Relaxed structures from a DFT study of these cases:
- a regular Ge-Ge bond with added 2 H near the interface of nitrided GeO2 on Ge(001)
- a regular Ge-Ge bond near the interface of nitrided GeO2 on Ge(001)

They can include metastable forms and reference structures, such as a clean host or a free molecule. Learned potentials proposed many of the starting structures, and made any amorphous part.

A periodic cell (Ge125H6N8O56, charge +2), relaxed in r2SCAN:
195
Lattice="11.3532 0 0 0 11.3532 0 0.4159 -0.037 28.0251" pbc="T T T"
O 5.743 5.286 0.141
O 0.116 6.203 0.091
O 5.576 0.066 0.203
H 10.646 6.309 0.601
Ge 1.181 0.93 0.838
Ge 6.962 6.464 0.751
Ge 4.529 10.057 0.778
Ge 10.654 10.588 0.909
Ge 4.448 4.356 0.982
Ge 9.534 3.567 1.103
Ge 1.607 7.166 1.08
Ge 7.693 1.933 1.289
Ge 5.883 8.411 2.015
Ge 0.163 2.709 2.212
Ge 2.944 11.268 2.232
Ge 8.798 0.014 2.288
Ge 8.583 5.519 2.312
Ge 0.126 8.696 2.258
Ge 5.769 2.842 2.427
Ge 2.963 5.642 2.394
Ge 7.294 9.838 3.526
Ge 10.063 7.083 3.586
Ge 4.356 1.322 3.689
Ge 1.528 4.153 3.676
Ge 4.451 7.14 3.657
Ge 10.127 1.415 3.803
Ge 1.612 9.905 3.78
Ge 7.19 4.244 3.868
Ge 0.133 5.645 5.042
Ge 5.856 11.252 5.017
Ge 2.963 2.769 5.116
Ge 3.034 8.482 5.143
Ge 8.667 8.485 5.056
Ge 8.672 2.813 5.189
Ge 5.8 5.728 5.173
Ge 0.179 11.329 5.175
Ge 7.241 1.335 6.504
Ge 4.378 4.231 6.517
Ge 10.088 4.271 6.544
Ge 1.581 7.026 6.497
Ge 4.451 9.909 6.533
Ge 10.091 9.886 6.523
Ge 1.569 1.396 6.589
Ge 7.256 7.124 6.551
Ge 5.821 2.793 7.896
Ge 8.676 5.691 7.942
Ge 0.172 8.461 7.911
Ge 3.018 11.321 7.945
Ge 8.673 11.313 7.944
Ge 0.146 2.84 7.971
Ge 2.979 5.633 7.963
Ge 5.838 8.509 7.986
Ge 4.415 1.397 9.348
Ge 7.235 4.247 9.302
Ge 1.603 9.869 9.342
Ge 10.072 1.408 9.385
Ge 1.571 4.23 9.398
Ge 4.406 7.065 9.392
Ge 10.109 7.086 9.362
Ge 7.267 9.923 9.384
Ge 0.177 11.29 10.736
Ge 5.838 -0.002 10.761
Ge 3.004 2.794 10.778
Ge 8.629 2.88 10.761
Ge 5.846 5.632 10.777
Ge 0.17 5.684 10.783
Ge 2.998 8.485 10.835
Ge 8.688 8.496 10.773
Ge 1.605 1.326 12.163
Ge 7.182 1.476 12.166
Ge 4.423 4.208 12.195
Ge 10.053 4.322 12.176
Ge 7.28 7.072 12.187
Ge 4.473 9.927 12.214
Ge 10.117 9.891 12.185
Ge 1.569 7.053 12.267
Ge 8.663 0.058 13.443
Ge 11.463 2.787 13.42
Ge 3.035 5.595 13.627
Ge 5.898 8.485 13.622
Ge 5.762 2.808 13.706
Ge 8.69 5.759 13.696
Ge 11.465 8.455 13.689
Ge 3.069 11.329 13.651
Ge 10.036 1.457 14.867
Ge 1.504 4.096 14.864
Ge 7.342 10.032 14.918
Ge 7.274 4.243 15.003
Ge 4.472 7.052 15.026
Ge 1.626 9.884 14.991
Ge 4.371 1.379 15.246
Ge 9.985 7.21 15.309
Ge 11.554 0.092 16.155
Ge 8.72 2.869 16.349
Ge 0.326 5.687 16.259
Ge 2.741 8.133 16.348
Ge 6.04 5.791 16.431
Ge 2.514 2.555 16.509
Ge 9.04 9.276 16.524
Ge 5.959 11.285 16.497
O 1.697 6.74 16.567
O 7.293 6.97 16.967
N 1.216 1.333 17.187
H 9.654 3.709 17.213
N 10.44 10.336 17.199
O 4.911 10.212 17.46
Ge 7.226 1.6 17.779
O 11.524 4.781 17.814
N 2.953 3.632 18.004
O 5.401 5.25 17.992
O 5.684 2.45 18.092
O 3.126 8.262 18.062
N 8.056 9.404 18.127
Ge 7.307 7.791 18.533
Ge 4.687 3.78 18.607
Ge 4.511 9.052 18.711
Ge 1.525 0.676 18.846
Ge 11.09 9.649 18.792
O 1.365 10.277 18.847
Ge 1.561 4.472 18.86
O 11.185 7.901 18.854
O 5.696 7.865 19.154
O 3.176 1.002 19.305
N 8.185 1.151 19.339
Ge 8.424 10.641 19.494
O 1.895 6.025 19.599
O 8.299 6.951 19.672
O 8.495 4.066 19.826
O 0.357 1.014 20.1
Ge 0.477 6.894 20.135
O 10.02 10.198 20.082
O 1.035 3.627 20.295
O 4.131 9.73 20.266
O 4.795 3.813 20.361
Ge 3.889 0.04 20.586
Ge 8.431 2.479 20.635
Ge 8.863 5.609 20.589
O 7.201 10.14 20.631
O 10.582 5.847 20.803
O 5.382 0.885 20.871
Ge 11.613 2.368 21.182
Ge 5.371 2.548 21.427
O 1.093 7.899 21.432
O 9.908 2.462 21.613
O 7.086 2.707 21.8
O 2.856 0.108 21.984
O 8.086 5.686 22.183
Ge 7.28 10.022 22.355
O 8.241 8.561 22.601
O 1.18 2.249 22.691
O 4.18 2.602 22.746
O 5.753 7.365 22.945
Ge 2.769 1.554 22.961
Ge 1.556 7.417 23.021
H 5.908 10.065 22.98
O 8.308 11.316 23.04
Ge 7.483 7.073 23.052
O 1.667 5.652 23.273
O 3.089 8.113 23.494
O 11.617 8.095 24.029
Ge 4.52 7.351 24.171
H 7.841 3.991 24.426
O 2.969 0.902 24.577
O 4.248 5.658 24.559
Ge 2.594 5.126 24.687
Ge 8.622 11.29 24.747
O 7.75 6.875 24.763
O 0.471 10.928 25.092
O 2.622 3.461 25.2
Ge 11.108 9.336 25.152
O 9.416 9.784 25.17
O 9.482 1.364 25.318
N 8.168 4.119 25.378
O 10.408 5.822 25.523
O 7.043 11.255 25.559
Ge 2.031 0.014 25.744
O 4.928 8.213 25.653
Ge 8.657 5.82 25.774
O 1.897 6.167 25.925
O 4.995 1.874 26.127
O 2.603 9.762 26.111
Ge 8.962 2.758 26.221
Ge 11.662 6.671 26.331
Ge 3.385 2.534 26.519
O 11.356 8.366 26.621
Ge 6.286 0.904 26.756
Ge 3.909 8.903 26.913
N 2.203 1.227 27.102
O 10.144 3.447 27.309
N 7.554 2.157 27.394
O 8.503 6.489 27.384
H 7.011 3.028 27.462
H 10.478 10.288 27.559
O 3.696 3.666 27.823
O 3.122 7.595 27.829

A periodic cell (Ge125H6N8O56, charge +4), relaxed in HSE06:
195
Lattice="11.3532 0 0 0 11.3532 0 0.4159 -0.037 28.0251" pbc="T T T"
O 5.744 0.108 0.22
O 5.735 5.278 0.222
O 0.043 5.909 0.176
Ge 1.198 0.945 0.82
Ge 10.361 4.384 0.849
Ge 6.856 6.511 0.848
Ge 4.545 10.059 0.837
Ge 10.69 10.584 0.883
Ge 4.397 4.329 0.984
Ge 1.546 7.054 1.079
Ge 7.032 1.251 1.23
Ge 5.876 8.457 2.127
Ge 0.313 2.807 2.191
Ge 8.656 5.567 2.208
Ge 0.11 8.661 2.213
Ge 2.946 11.304 2.248
Ge 8.853 0.005 2.294
Ge 2.973 5.638 2.426
Ge 5.664 2.811 2.457
Ge 10.058 7.12 3.584
Ge 7.333 9.867 3.599
Ge 10.113 1.564 3.7
Ge 7.257 4.207 3.732
Ge 4.431 7.148 3.694
Ge 1.607 9.88 3.733
Ge 4.296 1.32 3.789
Ge 1.597 4.168 3.771
Ge 0.128 5.669 5.042
Ge 0.171 0.032 5.061
Ge 5.849 5.699 5.093
Ge 8.687 8.487 5.102
Ge 5.855 11.269 5.056
Ge 2.969 2.783 5.227
Ge 8.678 2.853 5.178
Ge 3.018 8.505 5.161
Ge 7.253 1.365 6.505
Ge 4.436 4.256 6.527
Ge 10.094 4.296 6.548
Ge 1.576 7.044 6.505
Ge 7.253 7.102 6.538
Ge 10.119 9.948 6.49
Ge 1.529 1.382 6.597
Ge 4.447 9.913 6.552
Ge 5.847 2.815 7.913
Ge 8.68 5.704 7.948
Ge 0.18 8.506 7.898
Ge 3.005 11.326 7.949
Ge 8.691 11.34 7.934
Ge 0.132 2.845 7.975
Ge 3.001 5.656 7.951
Ge 5.837 8.496 7.979
Ge 4.415 1.413 9.335
Ge 7.251 4.264 9.319
Ge 10.113 7.12 9.344
Ge 10.067 1.427 9.401
Ge 1.583 4.241 9.376
Ge 4.406 7.078 9.403
Ge 1.607 9.88 9.357
Ge 7.276 9.932 9.356
Ge 5.842 0.007 10.736
Ge 0.178 11.307 10.739
Ge 3.008 2.81 10.766
Ge 8.634 2.897 10.778
Ge 5.849 5.645 10.78
Ge 0.179 5.705 10.755
Ge 3.001 8.498 10.844
Ge 8.692 8.517 10.76
Ge 1.612 1.345 12.155
Ge 7.177 1.487 12.159
Ge 4.424 4.217 12.188
Ge 10.066 4.347 12.169
Ge 7.287 7.091 12.174
Ge 4.483 9.944 12.204
Ge 10.118 9.906 12.181
Ge 1.566 7.063 12.259
Ge 8.664 0.073 13.433
Ge 11.47 2.805 13.411
Ge 3.08 -0.001 13.634
Ge 3.031 5.603 13.612
Ge 5.906 8.501 13.608
Ge 5.759 2.816 13.699
Ge 8.697 5.78 13.682
Ge 11.465 8.466 13.679
Ge 10.042 1.47 14.855
Ge 1.506 4.112 14.86
Ge 7.342 10.049 14.907
Ge 7.278 4.26 14.981
Ge 4.473 7.06 14.991
Ge 1.638 9.901 14.963
Ge 4.37 1.395 15.244
Ge 9.983 7.226 15.298
Ge 11.567 0.101 16.139
Ge 0.331 5.712 16.246
Ge 8.729 2.892 16.328
Ge 2.755 8.151 16.312
Ge 6.032 5.804 16.404
Ge 2.512 2.571 16.505
O 1.688 6.782 16.512
Ge 9.05 9.297 16.504
Ge 5.961 11.299 16.489
O 7.259 7.01 16.923
N 1.24 1.326 17.166
H 9.663 3.736 17.189
N 10.465 10.326 17.167
O 4.949 10.237 17.487
Ge 7.227 1.624 17.75
O 11.539 4.813 17.796
N 2.945 3.631 18.011
O 5.379 5.258 17.952
O 3.164 8.263 18.015
O 5.692 2.477 18.07
N 8.072 9.425 18.108
Ge 7.315 7.812 18.487
Ge 4.685 3.792 18.588
Ge 4.525 9.053 18.697
Ge 1.542 0.673 18.821
Ge 11.107 9.656 18.764
O 1.377 10.281 18.815
Ge 1.557 4.487 18.854
O 11.199 7.917 18.875
O 5.731 7.9 19.161
O 3.172 0.998 19.328
N 8.184 1.164 19.301
Ge 8.449 10.667 19.456
O 1.883 6.03 19.612
O 8.328 6.94 19.576
O 8.519 4.058 19.794
O 10.041 10.231 20.037
O 0.385 1.022 20.074
Ge 0.476 6.905 20.146
O 4.124 9.717 20.249
O 0.972 3.658 20.273
O 4.802 3.803 20.342
Ge 8.868 5.613 20.512
Ge 3.89 0.018 20.581
Ge 8.438 2.477 20.599
O 7.281 10.2 20.666
O 10.559 5.891 20.821
O 5.372 0.872 20.869
Ge 11.609 2.366 21.147
Ge 5.374 2.536 21.396
O 1.086 7.887 21.469
O 9.908 2.438 21.578
O 7.09 2.686 21.76
O 2.891 0.076 22.006
O 8.002 5.71 22.065
Ge 7.369 10.083 22.372
O 1.196 2.239 22.646
O 8.243 8.572 22.633
O 4.191 2.577 22.73
Ge 2.773 1.543 22.926
Ge 7.431 7.087 22.924
O 5.715 7.425 22.962
H 6.011 10.175 23.026
Ge 1.524 7.409 23.051
O 8.461 11.295 23.124
O 1.669 5.653 23.299
O 3.034 8.115 23.598
O 11.565 8.03 24.073
Ge 4.497 7.373 24.191
O 2.913 0.928 24.578
O 4.241 5.686 24.596
O 7.757 6.781 24.635
Ge 2.594 5.135 24.694
H 7.519 3.794 24.818
Ge 8.72 11.242 24.822
O 2.619 3.472 25.192
Ge 11.119 9.225 25.241
O 0.472 10.818 25.159
O 9.432 9.722 25.321
O 9.523 1.299 25.518
N 8.186 4.025 25.545
Ge 8.63 5.74 25.642
O 7.088 11.229 25.564
Ge 2.026 -0.008 25.735
O 4.949 8.191 25.703
O 10.347 5.702 25.763
O 1.865 6.123 25.955
O 4.961 1.815 26.099
O 2.654 9.782 26.17
Ge 9.039 2.698 26.411
Ge 3.346 2.515 26.478
Ge 11.66 6.538 26.514
Ge 6.303 0.934 26.65
H 7.604 7.501 26.65
O 11.343 8.239 26.711
Ge 3.916 8.877 26.952
N 2.191 1.218 27.086
O 8.069 6.792 27.128
N 7.545 2.116 27.477
O 10.247 3.315 27.483
H 10.501 10.328 27.532
H 7.048 3.002 27.61
O 3.725 3.635 27.774
O 3.122 7.616 27.913

A periodic cell (Ge125H6N8O56, charge +3, net moment 1 μB), relaxed in HSE06:
195
Lattice="11.3532 0 0 0 11.3532 0 0.4159 -0.037 28.0251" pbc="T T T"
O 5.686 5.393 0.225
O 0.009 5.89 0.189
Ge 1.239 0.953 0.822
Ge 4.437 9.997 0.777
Ge 10.305 4.344 0.882
Ge 6.844 6.57 0.881
Ge 10.727 10.603 0.908
Ge 4.412 4.354 0.98
Ge 1.465 6.987 1.103
Ge 7.002 1.13 1.301
Ge 5.89 8.537 2.118
Ge 0.341 2.817 2.197
Ge 8.639 5.589 2.23
Ge 0.122 8.67 2.238
Ge 8.937 0.093 2.314
Ge 2.963 11.297 2.258
Ge 5.734 2.842 2.423
Ge 2.987 5.648 2.438
Ge 10.058 7.138 3.603
Ge 7.396 9.924 3.575
Ge 4.334 1.364 3.748
Ge 4.462 7.182 3.677
Ge 10.19 1.58 3.756
Ge 1.617 4.182 3.786
Ge 7.256 4.236 3.757
Ge 1.619 9.9 3.753
Ge 0.141 5.685 5.047
Ge 5.885 11.302 5.024
Ge 0.214 0.044 5.112
Ge 5.861 5.734 5.107
Ge 8.687 8.514 5.108
Ge 2.996 2.784 5.223
Ge 8.703 2.875 5.179
Ge 3.045 8.521 5.159
Ge 7.274 1.382 6.498
Ge 4.449 4.275 6.523
Ge 1.598 7.062 6.502
Ge 4.481 9.942 6.534
Ge 10.134 9.958 6.502
Ge 1.573 1.397 6.625
Ge 10.111 4.313 6.556
Ge 7.269 7.128 6.552
Ge 8.706 0.004 7.936
Ge 5.869 2.834 7.906
Ge 0.202 8.519 7.901
Ge 0.155 2.861 7.98
Ge 3.017 5.67 7.951
Ge 8.697 5.723 7.953
Ge 5.854 8.526 7.982
Ge 3.047 11.337 7.959
Ge 4.447 1.43 9.339
Ge 7.27 4.278 9.318
Ge 10.135 7.134 9.347
Ge 10.087 1.44 9.4
Ge 1.602 4.258 9.381
Ge 4.424 7.097 9.397
Ge 1.633 9.894 9.355
Ge 7.295 9.951 9.363
Ge 5.866 0.024 10.745
Ge 0.2 11.319 10.735
Ge 3.029 2.821 10.765
Ge 8.652 2.91 10.778
Ge 0.196 5.717 10.759
Ge 5.866 5.659 10.775
Ge 3.02 8.51 10.845
Ge 8.712 8.531 10.761
Ge 1.631 1.356 12.153
Ge 7.2 1.5 12.164
Ge 4.445 4.228 12.186
Ge 10.084 4.357 12.17
Ge 7.304 7.102 12.172
Ge 10.141 9.917 12.179
Ge 4.502 9.956 12.204
Ge 1.586 7.074 12.259
Ge 8.685 0.083 13.432
Ge 11.487 2.813 13.41
Ge 3.097 0.008 13.633
Ge 3.048 5.61 13.609
Ge 5.922 8.509 13.606
Ge 5.777 2.825 13.701
Ge 8.71 5.786 13.682
Ge 11.483 8.474 13.678
Ge 10.06 1.479 14.855
Ge 1.526 4.118 14.859
Ge 7.361 10.056 14.902
Ge 7.294 4.265 14.984
Ge 4.49 7.065 14.989
Ge 1.656 9.908 14.963
Ge 4.385 1.402 15.244
Ge 9.999 7.23 15.293
Ge 11.581 0.105 16.135
Ge 0.346 5.716 16.242
Ge 8.742 2.893 16.333
Ge 2.771 8.155 16.308
Ge 6.043 5.805 16.404
Ge 2.526 2.575 16.507
O 1.697 6.792 16.512
Ge 9.064 9.297 16.497
Ge 5.977 11.3 16.484
O 7.27 7.013 16.915
N 1.251 1.332 17.165
H 9.673 3.735 17.199
N 10.479 10.327 17.16
O 4.972 10.218 17.47
Ge 7.24 1.62 17.752
O 11.553 4.812 17.79
N 2.958 3.634 18.016
O 5.39 5.258 17.953
O 3.184 8.255 18.012
O 5.707 2.479 18.066
N 8.091 9.42 18.104
Ge 7.333 7.809 18.483
Ge 4.699 3.791 18.592
Ge 4.546 9.044 18.689
Ge 1.56 0.666 18.813
Ge 11.121 9.651 18.754
O 1.392 10.274 18.796
Ge 1.565 4.487 18.857
O 11.202 7.911 18.865
O 5.75 7.891 19.156
O 3.2 0.98 19.294
N 8.195 1.155 19.302
Ge 8.464 10.659 19.455
O 1.877 6.029 19.619
O 8.35 6.92 19.552
O 8.521 4.05 19.804
O 10.061 10.231 20.028
O 0.415 1.009 20.077
Ge 0.465 6.902 20.149
O 4.146 9.711 20.239
O 0.973 3.648 20.265
O 4.819 3.794 20.346
Ge 8.858 5.608 20.526
Ge 3.907 0.013 20.564
Ge 8.448 2.467 20.605
O 7.307 10.167 20.66
O 10.552 5.884 20.826
O 5.388 0.865 20.853
Ge 11.625 2.353 21.149
Ge 5.386 2.523 21.4
O 1.062 7.897 21.463
O 9.924 2.423 21.572
O 7.101 2.667 21.762
O 2.884 0.071 21.967
O 7.968 5.704 22.06
Ge 7.411 10.066 22.372
O 1.212 2.231 22.645
O 8.238 8.532 22.644
O 4.193 2.553 22.722
Ge 2.78 1.512 22.93
Ge 7.403 7.063 22.958
O 5.69 7.413 22.991
H 6.056 10.185 23.023
Ge 1.483 7.41 23.051
O 8.55 11.262 23.066
O 1.617 5.644 23.245
O 3.004 8.094 23.586
O 11.53 8.064 24.055
Ge 4.45 7.333 24.202
O 4.175 5.636 24.547
O 2.933 0.852 24.554
Ge 2.525 5.088 24.642
O 7.716 6.747 24.665
Ge 8.721 11.286 24.784
O 2.575 3.433 25.167
H 7.206 3.84 25.222
O 0.454 10.833 25.191
Ge 11.092 9.239 25.253
O 9.41 9.762 25.328
O 7.048 11.295 25.383
O 9.497 1.352 25.488
Ge 2.031 -0.025 25.747
N 8.075 4.035 25.705
Ge 8.573 5.731 25.714
O 4.861 8.11 25.737
O 10.291 5.666 25.787
O 1.771 6.06 25.887
O 5.008 1.98 25.983
O 2.605 9.742 26.164
Ge 6.205 0.879 26.548
Ge 3.378 2.538 26.464
Ge 8.944 2.659 26.488
Ge 11.613 6.512 26.522
H 7.678 7.598 26.703
O 11.285 8.213 26.7
Ge 3.792 8.759 26.986
N 2.254 1.209 27.083
O 8.089 6.852 27.171
N 7.474 1.964 27.484
O 10.194 3.272 27.525
H 10.528 10.328 27.563
H 6.965 2.831 27.67
O 3.73 3.658 27.77
O 2.9 7.47 27.795
O 5.789 11.253 27.917

A periodic cell (Ge125H6N8O56, charge +2), relaxed in HSE06:
195
Lattice="11.3532 0 0 0 11.3532 0 0.4159 -0.037 28.0251" pbc="T T T"
O 5.578 0.032 0.217
O 5.72 5.337 0.246
O 0.201 6.21 0.259
Ge 4.506 10.057 0.809
Ge 1.185 0.929 0.853
Ge 6.864 6.531 0.901
Ge 10.673 10.573 0.945
Ge 4.426 4.355 1.042
Ge 9.57 3.554 1.091
Ge 1.545 7.106 1.081
Ge 7.706 1.938 1.315
Ge 5.828 8.465 2.137
Ge 0.183 2.714 2.233
Ge 8.673 5.557 2.221
Ge 8.812 0.017 2.306
Ge 0.182 8.701 2.284
Ge 2.943 11.289 2.263
Ge 5.78 2.855 2.45
Ge 2.948 5.671 2.425
Ge 10.083 7.128 3.568
Ge 7.31 9.871 3.574
Ge 4.36 1.342 3.71
Ge 1.531 4.17 3.7
Ge 4.418 7.136 3.721
Ge 10.132 1.433 3.813
Ge 7.222 4.314 3.808
Ge 1.612 9.935 3.812
Ge 0.119 5.667 5.039
Ge 5.856 11.278 5.041
Ge 2.962 2.786 5.133
Ge 8.677 8.486 5.07
Ge 0.181 0.003 5.196
Ge 8.673 2.862 5.162
Ge 5.822 5.742 5.179
Ge 3.021 8.512 5.179
Ge 7.248 1.378 6.493
Ge 4.389 4.248 6.516
Ge 10.088 4.293 6.545
Ge 1.568 7.042 6.505
Ge 10.094 9.904 6.528
Ge 1.571 1.416 6.608
Ge 7.261 7.141 6.564
Ge 4.456 9.928 6.553
Ge 8.675 -0.01 7.934
Ge 5.824 2.813 7.898
Ge 8.679 5.707 7.948
Ge 0.169 8.479 7.92
Ge 0.144 2.863 7.974
Ge 2.983 5.652 7.956
Ge 5.842 8.525 7.997
Ge 3.019 11.337 7.956
Ge 4.419 1.415 9.348
Ge 7.236 4.264 9.302
Ge 1.603 9.883 9.345
Ge 10.072 1.428 9.384
Ge 1.574 4.251 9.393
Ge 4.403 7.081 9.391
Ge 10.108 7.103 9.364
Ge 7.273 9.95 9.378
Ge 0.175 11.307 10.731
Ge 5.84 0.016 10.757
Ge 3.004 2.811 10.769
Ge 8.627 2.897 10.76
Ge 5.845 5.647 10.772
Ge 0.171 5.7 10.779
Ge 2.997 8.499 10.834
Ge 8.689 8.519 10.766
Ge 1.606 1.343 12.153
Ge 7.182 1.493 12.163
Ge 4.425 4.219 12.184
Ge 10.053 4.338 12.17
Ge 7.278 7.091 12.172
Ge 4.474 9.942 12.204
Ge 10.12 9.908 12.179
Ge 1.566 7.067 12.26
Ge 8.665 0.074 13.434
Ge 11.461 2.799 13.411
Ge 3.071 -0.006 13.633
Ge 3.033 5.604 13.607
Ge 5.898 8.5 13.607
Ge 5.757 2.818 13.699
Ge 8.684 5.775 13.679
Ge 11.465 8.469 13.678
Ge 10.04 1.465 14.861
Ge 1.51 4.106 14.85
Ge 7.343 10.044 14.903
Ge 7.27 4.258 14.986
Ge 4.469 7.059 14.994
Ge 1.635 9.898 14.971
Ge 4.366 1.387 15.238
Ge 9.981 7.219 15.285
Ge 11.558 0.091 16.144
Ge 0.332 5.708 16.228
Ge 8.722 2.888 16.33
Ge 2.752 8.148 16.319
Ge 6.024 5.8 16.405
Ge 2.505 2.556 16.499
O 1.674 6.789 16.53
Ge 9.046 9.279 16.497
Ge 5.962 11.294 16.484
O 7.256 6.997 16.931
N 1.227 1.321 17.172
H 9.651 3.73 17.199
N 10.455 10.315 17.168
O 4.957 10.221 17.48
Ge 7.222 1.62 17.751
O 11.528 4.792 17.766
O 5.355 5.256 17.948
N 2.935 3.614 18.004
O 3.165 8.265 18.022
O 5.689 2.48 18.064
N 8.075 9.405 18.103
Ge 7.316 7.798 18.497
Ge 4.671 3.786 18.585
Ge 4.529 9.051 18.703
Ge 1.539 0.66 18.823
Ge 1.537 4.465 18.834
Ge 11.092 9.645 18.768
O 1.364 10.269 18.805
O 11.199 7.908 18.885
O 5.727 7.887 19.16
O 3.18 0.975 19.301
N 8.183 1.161 19.298
Ge 8.431 10.659 19.449
O 1.883 6.004 19.578
O 8.325 6.91 19.573
O 8.547 4.054 19.808
O 10.023 10.227 20.035
O 0.408 0.99 20.103
O 0.92 3.635 20.233
Ge 0.502 6.899 20.151
O 4.787 3.8 20.336
O 4.129 9.723 20.251
Ge 8.884 5.61 20.538
Ge 3.888 0.026 20.583
Ge 8.439 2.471 20.604
O 7.213 10.188 20.598
O 10.577 5.897 20.826
O 5.369 0.885 20.862
Ge 11.61 2.349 21.157
Ge 5.368 2.546 21.402
O 1.173 7.862 21.44
O 9.907 2.402 21.581
O 7.084 2.705 21.746
O 2.881 0.098 21.995
O 8.039 5.697 22.094
Ge 7.261 10.041 22.312
O 8.203 8.568 22.524
O 1.208 2.262 22.643
O 4.187 2.588 22.727
H 5.883 10.054 22.924
Ge 2.776 1.548 22.953
Ge 7.476 7.077 22.968
O 5.752 7.338 23.014
Ge 1.55 7.411 23.059
O 8.278 11.293 23.063
O 1.677 5.647 23.283
O 3.085 8.094 23.56
O 11.57 8.167 23.933
Ge 4.508 7.33 24.224
O 2.931 0.934 24.582
O 4.231 5.642 24.595
Ge 2.567 5.132 24.721
O 7.918 6.893 24.655
H 7.447 3.988 24.793
Ge 8.609 11.257 24.759
Ge 11.12 9.298 25.164
O 9.427 9.776 25.194
O 0.484 10.891 25.165
O 9.432 1.364 25.286
O 2.61 3.481 25.264
N 8.188 4.128 25.467
O 7.048 11.217 25.599
Ge 8.708 5.81 25.705
O 4.962 8.155 25.718
Ge 2.049 0.009 25.762
O 10.409 5.79 25.866
O 1.857 6.239 25.862
O 4.996 1.85 26.148
O 2.709 9.79 26.089
Ge 8.961 2.71 26.262
Ge 3.388 2.528 26.546
Ge 11.725 6.64 26.627
O 11.365 8.35 26.625
H 7.555 7.519 26.686
Ge 6.278 0.872 26.778
Ge 3.912 8.866 26.957
N 2.224 1.214 27.125
O 8.055 6.837 27.168
O 10.194 3.325 27.311
N 7.547 2.124 27.411
H 7.005 2.99 27.488
H 10.497 10.267 27.597
O 3.741 3.645 27.846
O 3.098 7.604 27.859
